DFT results

Co1 Si2 (space group Fm-3m, cubic), gallium interstitial defect by optB86b-vdW on r2SCAN geometries (remark: not checked against measurements; a lower, disordered structure isn't counted; it pushes an atom of Co off its site) → solution energy (against bulk Ga) 1.78 eV
Al1 C1 V2 (space group P63/mmc, hexagonal), chromium interstitial defect by PBEsol on r2SCAN geometries (remark: not checked against measurements) → solution energy (against bulk Cr) 4.06 eV
Nb1 Si2 (space group P6222, hexagonal), tantalum dopant on a niobium site, rich limits set by the pure elements or spontaneous vacancies, ignoring other compounds by RPBE on r2SCAN geometries (remark: not checked against measurements) → solution energy (Nb-rich, Ta from bulk Ta) 0.23 eV, solution energy (Si-rich, Ta from bulk Ta) -1.35 eV
N1 Ta2 (space group P-31m, trigonal), one B atom captured by the Ta monovacancy, B next to 5 Ta and 2 N, including the vacancy's formation, B taken from α-rhombohedral B, removed Ta referred to the pure element by r2SCAN meta-GGA (remark: not checked against measurements; a site further from the vacancy may bind it more) → solution energy (without zero-point energy) 2.57 eV
Nb2N (space group P-31m), Bi on Nb's site, rich limits set by the pure elements or spontaneous vacancies, ignoring other compounds by optB86b-vdW on r2SCAN geometries (remark: not checked against measurements) → solution energy (Nb-rich, Bi from bulk Bi) 4.69 eV, solution energy (N-rich, Bi from bulk Bi) 3.12 eV
Mo3Si (space group Pm-3n), Ni on Mo's site by optB86b-vdW on r2SCAN geometries (remark: not checked against measurements) → solution energy (against bulk Ni and bulk Mo) 1.20 eV
Ir1 O2 (space group P42/mnm, tetragonal), iodine interstitial defect, most stable site, I next to 3 O and 1 Ir, host Ir displaced off the lattice sites, I taken from I2 gas by r2SCAN meta-GGA (remark: not checked against measurements; the small cell strains the interstitial, raising its energy) → solution energy (without zero-point energy) 8.62 eV, solution energy (with zero-point energy) 8.65 eV
Ir1 Si1 (space group Pnma, orthorhombic), cobalt dopant on an iridium site, rich limits set by the pure elements or spontaneous vacancies, ignoring other compounds by r2SCAN meta-GGA (remark: not checked against measurements) → solution energy (Ir-rich, Co from bulk Co) 0.58 eV, solution energy (Si-rich, Co from bulk Co) -0.89 eV